Simulation summary

Task: estimate the r²SCAN+rVV10 result for Zn2Sn2SbAs3 (C2).
Answer: formation energy per atom -0.19 eV per atom

Q: What does r²SCAN+U give for Cu8FeAl15O32 (C2/m, No. 12)?
A: The formation energy per atom is -2.54 eV per atom.

Task: estimate the r2SCAN result for ZnSnN2 (P3m1, No. 156).
Answer: high-frequency dielectric constant ε∞ (r2SCAN) 7.54

Task: estimate the r²SCAN (on a learned potential's structures, which DFT didn't relax again where its forces were small, with any size correction from that potential's own relaxations) result for zircon-type ScVO4 (I4_1/amd, No. 141).
Answer: migration energy Em of H_i along the easiest route 0.426 eV